Calculated properties

Bi on Ru's site in amorphous Ru80P20 (mean over sites) was studied in r2SCAN (remark: a learned potential made the glass), where its Bader charge of Bi equals 0.49 e, its Bader volume of Bi equals 17.5 Å³, its magnetic moment of Bi equals 0 μB and its distance from Bi to its nearest atom equals 2.65 Å.
Bi diffusion by exchange with a vacancy in tantalum disilicide (TaSi2) (#180) (substitutional on the Si site, paired with V_Si) was studied in r2SCAN, where its Bader charge of Bi (in the lowest state) equals -0.26 e, its magnetic moment of Bi (in the lowest state) equals 0 μB, its relaxation volume (in the lowest state) equals 10.6 Å³, its shortest Bi-Ta distance (in the lowest state) equals 2.67 Å and its shortest Bi-Si distance (in the lowest state) equals 2.74 Å.
Within r2SCAN, a substitutional Bi impurity at the O site (Bi_O) in iridium dioxide (IrO2) (#136) is found to have a Bader charge of Bi of 1.41 e, a magnetic moment of Bi of 0 μB, a relaxation volume of 17.3 Å³, a shortest Bi-O distance of 2.39 Å and a shortest Bi-Ir distance of 2.49 Å.
Bi on Ta's site in amorphous Ta4N (mean over sites) was studied in r2SCAN (remark: a learned potential made the glass), where its Bader charge of Bi equals -0.70 e, its Bader volume of Bi equals 24.2 Å³, its magnetic moment of Bi equals 0 μB and its distance from Bi to its nearest atom equals 2.74 Å.